Computed values

Crystal, Symmetry, System, Theory, Remark, Largest lasting moment of a d shell in the paramagnet [μB], Largest instantaneous moment of a d shell [μB]
Mg3MnO4, I4/mmm, "(100) surface, 8.5 Å film", PBEsol+DMFT, not the ground state, 4.844, 4.859
SnVO2, "R-3m, no. 166", "substitutional In impurity at the Sn site, site fraction 1/7", PBEsol+DMFT, -, 1.947, 2.160
PdPtF5, "C2/c, no. 15", "neutral Pt antisite on the Pd site, calculated in a cell of 28 atoms", PBEsol+DMFT, -, 1.804, 1.860
Nb2CN, P63/mmc, "P substituting for C, 1 in 8", PBEsol+DMFT, -, 0.078, 1.655